First-principles data

As measured, SiC (F-43m) has a hole mass of 0.45 m_e (3C), a shear modulus of 191 GPa (β), a Young's modulus of 470 GPa (sphalerite), a C11 of 390 GPa (cubic) and a C12 of 142 GPa (cubic). 3C-SiC (F-43m, #216) was studied in DFT (PBEsol), where its hole effective mass (harmonic mean over directions) equals 0.492 m_0, its G_Hill equals 187.2 GPa, its Hill Young's modulus EH equals 438.4 GPa, its second-order elastic constant C11 equals 390.3 GPa and its second-order elastic constant C12 equals 137.8 GPa. In the lab, C (diamond, Fd-3m) at ambient pressure shows a band gap of 5.45 eV (298 K). Within GW (G0W0 from PBE), cubic diamond (C) (under 9 GPa) is found to have a computed band gap of 5.61 eV. Experiment gives unstrained Rb2Te (phase not stated) a density of 3.62 g/cm³ (pycnometric). Within r2SCAN meta-GGA, cubic Rb2Te (-1% uniaxial strain parallel to [001]) is found to have a ρ of 3.177 g/cm3, a ⟨dNN⟩ of 3.701 Å, a d_min(Rb–first shell) of 3.701 Å, a maximum first-shell bond length around rubidium of 3.701 Å and a ⟨ε⊥⟩ of 0.300 %. Within rVV10, BN (P-6m2, #187) (initial structure: P-6m2) is found to have a ΔE relative to the ZB phase of -88.66 meV atom⁻¹.